rigid-ion Morse (force field) predicts that ZrTiO4 (space group I-4m2) (-1% biaxial strain in the (001) plane) has a strain-induced change in total energy of 3.320 meV per atom and an average in-plane stress (tensile positive) of -4.149 GPa.